{"compound": "Zr2PtCo3Si2Ge2", "space_group": "Pm", "system": "2 + 2 superlattice", "method": "HSE06", "calculated band gap Eg [eV]": 0.00}
{"compound": "Cu3Pd", "space_group": "I4/mmm", "method": "PBEsol", "calculated band gap Eg [eV]": 0.00, "experimental value": "Cu3Pd (Fm-3m): band gap = 0 eV (a metal, no gap)"}
{"compound": "GaMnLa", "space_group": "P4/nmm", "method": "PBEsol+DMFT", "calculated band gap Eg [eV]": 0.00}
{"compound": "VMoNi4", "space_group": "Pmmn", "system": "2 + 2 superlattice", "method": "HSE12s", "calculated band gap Eg [eV]": 0.00}
{"compound": "BaZnO2 (barium zincate)", "space_group": "R-3m", "method": "HSE06", "calculated band gap Eg [eV]": 3.77}
{"compound": "YS2 (yttrium disulfide)", "space_group": "Immm", "method": "HSE06", "calculated band gap Eg [eV]": 2.17}
{"compound": "PbInTi4", "space_group": "C2/m", "system": "superlattice with a 2 + 2 repeat", "method": "r2SCAN", "calculated band gap Eg [eV]": 0.00}
{"compound": "MoCrP2", "space_group": "P-3m1", "system": "superlattice with a 3 + 3 repeat", "method": "HSE06", "calculated band gap Eg [eV]": 0.00}
{"compound": "ordered Ta0.5Nb0.5PtSe3Te", "space_group": "P3m1", "system": "superlattice with a 1 + 1 repeat", "method": "HISS", "calculated band gap Eg [eV]": 0.00}
{"compound": "CaLaTeSe", "space_group": "P4/mmm", "system": "1 + 1 superlattice", "method": "HSE06", "calculated band gap Eg [eV]": 0.00}
{"compound": "ZrTiCo4", "space_group": "F-43m", "method": "HSE06", "calculated band gap Eg [eV]": 0.00}
{"compound": "beta-MoGe2", "space_group": "I4/mmm", "method": "r2SCAN-L", "calculated band gap Eg [eV]": 0.00, "experimental value": "MoGe2 (phase not stated): band gap = 0 eV (metallic, no gap)"}